DFT results

We ran r²SCAN+D3(BJ) on VSe2 [R3m] and found that its ρ is 5.699 g/cm³, its mean NN distance is 2.488 Å, its lattice parameter a is 3.330 Å, its unit-cell edge length c is 19.02 Å and its average distance from the Se site to its 3 nearest neighbors is 2.488 Å.